Calculated properties

With r²SCAN, we obtain for an O atom (bonded to 1 In, 1 Ga and 2 Zn; 3.73 Å from the defect) at an O vacancy holding one H (charge +1; as H on metal; the missing O was bonded to 2 In and 1 Zn; nearest metals In at 2.1 Å, In at 2.1 Å, Zn at 2.3 Å, Ga at 2.9 Å and Zn at 3.1 Å) in amorphous InGaZnO4 (remark: not checked against measurements; a learned potential made the glass; the structure isn't a minimum in HSE06; without the cell's charged background, about 0.2 eV higher per unit of positive charge; with the core hole its sign may differ) an initial-state ΔBE(O 1s) vs. the O mean in the defect-free film of -0.83 eV and an initial-state contribution to the O 1s binding energy shift, referenced to the same atom with no defect present of -0.04 eV.
Calculations on the reaction Pb* + F* + CH4(g) → Pb(CH3)* + HF(g) at a top Pb atom (originally bonded to 7 F) on β-PbF2(111) (1.35 nm² cell) with ωB97M-V//r2SCAN+rVV10 (remark: not checked against measurements) yield a ligand uptake energy (negative = exothermic) of 2.29 eV.
Calculations on gaseous AlCl2(NSi2H6)⁺ (doublet, cation of: dichloro(disilylamido)aluminium) with ωB97X-D3(BJ) yield an Al(center)–Cl(ligand) distance of 2.037 Å, an Al-N internuclear distance of 1.883 Å, an angle between two Al–Cl bonds of 135 deg and a chlorine–aluminum–nitrogen angle of 112 deg.
Calculations on the Cu monomer on a monolayer of W strained pseudomorphically to Ru(0001) with r2SCAN+rVV10 (remark: the added element's arrangement is assumed) yield a nearest-neighbor W distance at the saddle point of the minimum-barrier hop of 2.49 Å, a saddle-point height over the outermost atom of the clean surface, lowest-energy hopping path of 2.04 Å, a net Bader charge at the saddle point of the lowest-energy hopping path of -0.10 e and an adatom local spin magnetic moment, magnitude, by Hirshfeld analysis at the saddle of the minimum-barrier hop of 0.00 μB.